Simulation summary

Formula; Space group; System; Theory; Result; measured
Ti3Si5C8; P3m1; +2% biaxial strain in the (11-20) plane; DFT-HSE06; "lattice constant a 3.201 Å; lattice constant c 21.23 Å; density 3.401 g/cm³; mean distance to the nearest neighbour 1.926 Å; shortest distance from Si to its first shell of neighbours 1.890 Å; longest distance from Si to its first shell of neighbours 1.952 Å"; -
Cu2CdGeTe4; I-42m; -; DFT-r2SCAN; "lattice constant a 6.183 Å; lattice constant c 12.00 Å; density 5.955 g/cm³; mean distance to the nearest neighbour 2.614 Å; shortest distance from Cd to its first shell of neighbours 2.841 Å; longest distance from Cd to its first shell of neighbours 2.841 Å"; a = 6.14 Å (tetragonal, XRD), density 6.05 g/cm³ (tetragonal)